Simulation summary

According to DFT-r2SCAN, Pt₂AgGa₂ [P4/mbm, no. 127] has a platinum 5d density of states at the Fermi energy per eV per platinum atom of 0.18, a silver 4d density of states at the Fermi energy per eV per silver atom of 0.034, a gallium 4s density of states at the Fermi energy per eV per gallium atom of 0.030 and a gallium 4p density of states at the Fermi energy per eV per gallium atom of 0.21.
At the r2SCAN+U level, Co₄InO₈ [C2/m, no. 12] shows a hydrostatic pressure coefficient of the energy gap of -13.7 meV/GPa, a calculated band gap volume deformation potential of 1.83 eV, a d ln M/d ln V of 1.89 and a bulk modulus B of 134 GPa.
According to r2SCAN + spin-orbit coupling, half-Heusler HfNiSn [F-43m] has a valence-band ΔSO of 0.10 eV, a magnitude of the valence-band spin splitting of 0.00 meV and a spin-orbit-induced spin splitting in the conduction band of 0.00 meV.
At the r2SCAN+U level, NiInO3 [Pnma] shows an unscreened plasma frequency of 2.01 eV, a vF,rms of 3.52 ×10⁵ m/s, an interconnect figure of merit ρλ of 45.4 ×10⁻¹⁶ Ω m², a lowest plasma frequency ωp of 1.92 eV, a maximum plasma frequency of 2.14 eV and a ρλ product along the best axis of 40.4 ×10⁻¹⁶ Ω m².
At the DFT-HSE06 level, Na₂Cd₃Br₈ [C2/m, no. 12] shows a calculated energy gap of 4.02 eV.
According to r2SCAN+U, PbCo(SeO3)2 [Pna21] has an energy above the convex hull of 0.0 meV atom⁻¹, a volumetric mass density of 6.16 g cm⁻³ and a spin-orbit-corrected formation energy per atom of -1.132 eV per atom. When PbCo(SeO3)2 (α, orthorhombic) is measured, the density is 6.205 g/cm³ (single crystal, calculated from X-ray cell).
At the DFT-r2SCAN level, Na₂ScInS₄ [P2/m, no. 10] shows a calculated minimum direct band gap of 2.13 eV.
At the DFT-r2SCAN level, HfTaFeCo [F-43m] shows a Hf 5d electron count per atom (filled states) of 3.2, an occupied Hf 5d band center relative to the Fermi level of -2.74 eV, a Ta 5d electron count per atom (filled states) of 4.0, an occupied Ta 5d band center relative to the Fermi level of -2.67 eV, a Fe 3d electron count per atom (filled states) of 6.9 and an occupied Fe 3d band center relative to the Fermi level of -1.96 eV.
At the DFT-r2SCAN level, Ba₄RhGa₃ [Pmm2, no. 25] shows an elastic stiffness constant C44 of 12.3 GPa, an elastic stiffness constant C55 of 7.1 GPa and an elastic stiffness constant C66 of 17.4 GPa.
At the DFT-HSE06 level, Rb3SrNi2F9 [P-3m1] shows a calculated energy gap of 6.50 eV.
At the DFT-r2SCAN level, ordered Sr₀.₂₅Ca₀.₇₅ [Imm2, no. 44] shows a volume per atom of 46.7 Å3/atom.
At the DFT-r2SCAN level, UScTc2 [P4/mmm] shows an E_form of -0.25 eV per atom.